Task: estimate the result of a collision-limit estimate on ωB97M(2)//PBE0-D3(BJ) for the gas-phase reaction B(SiCl3)Cl2 → BCl2 + SiCl3 (remark: not checked against measurements).
Answer: upper-limit estimate of log10(k_∞ / s⁻¹) at T = 200 °C -21.5, upper-limit estimate of log10(k_∞ / s⁻¹) at T = 300 °C -14.4 and upper-limit estimate of log10(k_∞ / s⁻¹) at T = 400 °C -9.4

Task: estimate the DD-PBE0 on HSE06 geometries result for the nitrogen–aluminum complex (N_O–Al_Hf) in ordered Hf0.5Zr0.5O2 (#7) (polar orthorhombic phase, Hf and Zr in alternate (001) planes, charge -1, spin 1/2, on the O site with 2 Hf and 1 Zr at a mean 2.11 Å, about C1 symmetry, nucleus: Zr with 6 O at 2.01 to 2.34 Å and 1 N at 2.25 Å, 2.25 Å from the atom with the most spin) (remark: this charge is never the stable one).
Answer: quadrupole interaction constant eQV_zz/h for zirconium-91 26.2 MHz and spin density integrated over the atom's Voronoi cell -0.004 electrons

Task: estimate the DD-r2SCAN result for the magnesium–chlorine complex (Mg_Al–Cl_O) in α-Al2O3 (ground-state configuration in each charge state) (remark: not checked against measurements).
Answer: defect relaxation volume for q = 0 14.9 Å3, dE_f/dε for biaxial strain in the (001) plane, tension positive, q = 0 -414 meV/%, lowest slope of formation energy vs. tensile strain among defect orientations, uniaxial stress along [100], charge 0 -160 meV/% and maximum ∂E_form/∂ε over orientations, uniaxial tension along [100] with lateral relaxation, charge state 0 -129 meV/%

Q: What does r2SCAN+rVV10 give for antipolar o-ZrO2 (Pbca) with 6.25% of cation sites occupied by Mg and 12.5% by Nb (no applied stress, one SQS realization with cell contents Zr26Nb4Mg2O64)?
A: The volume per cation is 33.12 Å3.

Q: What does r²SCAN give for substitutional Cd on the Ga site at the Ga-core 30° Shockley partial in GaSb (#216) (Burgers vector 1/6⟨112⟩, line along ⟨110⟩, glide plane (111), core structure: glide set, with its core atoms paired along the line, one defect per 17.3 Å of line)?
A: The d_NN(Cd), bulk, q = -1 is 2.75 angstrom and the Löwdin charge of Cd in the bulk, charge state -1 is 1.20 e.

Q: What does r²SCAN give for N_O with added F near the a-HfO2/a-In2O3 interface (2.3 Å from interface 1 on the amorphous In2O3 side) (remark: one site in one model; shallow levels aren't counted; includes a wider rearrangement of the stack)?
A: The equilibrium charge state for E_F = E_VBM of a-In2O3 is 6 e and the thermodynamically stable charge state for E_F at the a-In2O3 CBM is 3 e.

Task: estimate the RPBE on rescaled r2SCAN geometries result for a substrate-free layer, 1.22 nm thick, parallel to the (101) plane of Al3Zr (#139) (D0_23, 25 layers, both faces aluminum-terminated, cutting plane 0.49 Å above the next aluminum layer, 300 K, conduction along [1-1-1]) (remark: not checked against measurements).
Answer: ballistic-limit G/W 4.44 G₀/nm, Sharvin conductance per unit cross section G_Sh/A 0.280 ×10¹⁵ S/m², specific ballistic conductance (G/A) divided by its bulk value 0.917 and ratio of electrical conductivity to that of the bulk for a common constant relaxation time 0.360

Task: estimate the LAK on r2SCAN geometries result for an O atom (bonded to 2 Ga and 1 Zn at 1.84 to 1.95 Å) (the lower in coupling of 2 such) in amorphous In-Ga-Zn-O (In:Ga:Zn = 1:3:6) (pristine, quenched model 8) (remark: such values missed their lab check; a learned potential made the glass).
Answer: C_Q(¹⁷O) 3.75 MHz

Task: estimate the r2SCAN + one-dimensional multiphonon theory with HSE06 coupling result for Cu on Si's site in 3C-SiC (F-43m) (net spin 3 μB at charge 0 and 2 μB at charge -1) (remark: the spin is unsure; other routes probably dominate; such values missed their lab check badly, and real capture can be far faster).
Answer: σ_p(T = 300 K) for direct multiphonon capture of a hole at a defect of charge -1 1.7e-18 cm²

Task: estimate the r2SCAN+rVV10 result for anatase TiO2 co-doped with 1 Er and 1 Ta on Ti sites per 16 formula units (minimum-energy configuration among those examined, symmetry P1, at zero applied stress) (remark: not checked against measurements).
Answer: average Ti–ligand bond length 1.948 angstrom, minimum Ti bond distance d_min 1.827 angstrom, ECN of Ti 5.8, maximum Ti displacement from the ideal position 0.14 angstrom, average Ta–ligand bond length 1.964 angstrom and minimum Ta bond distance d_min 1.937 angstrom

Task: estimate the HSE06 on r2SCAN geometries result for an O atom (bonded to 4 In; 3.26 Å from the defect) at interstitial H (charge +1; as a hydroxyl; nearest metals In at 2.7 Å, In at 2.8 Å, Zn at 2.9 Å, Zn at 2.9 Å and Ga at 3.1 Å) in amorphous In-Ga-Zn oxide (In:Ga:Zn = 1:1:2) (remark: such values missed their lab check; a learned potential made the glass).
Answer: C_Q(¹⁷O) -3.76 MHz

Task: estimate the optB88-vdW//rev-vdW-DF2 result for Mo(N(CH3)2)4 adsorbed on Si-terminated tetragonal MoSi2(112) precovered with 4.8 CH3 per nm² (supercell area of 1.65 nm²) (remark: the same calculation in rev-vdW-DF2 missed its lab check on clean surfaces).
Answer: adsorbate binding energy (negative = attractive) -1.02 eV